Calculated properties

With r²SCAN molecular dynamics, we obtain for one impact of a neutral 15 eV Ar atom on (2×1) O overlayer of 0.5 ML coverage on Mo(110), O in threefold hollows (at normal incidence onto a 0 K slab, aimed 0.1 Å from the highest Mo, flight line 1.77 Å from O (height 1.1 Å above the top) and 1.78 Å from O (height 1.1 Å above the top)) (remark: not checked against measurements; one trajectory, not a mean) a final number of broken substrate bonds of 0.00.